KEu(SO4)F [P-1] by r2SCAN meta-GGA => valence band edge splitting ΔEv between spin channels 5.07 eV, opposite-spin conduction band edge above the CBM 0.21 eV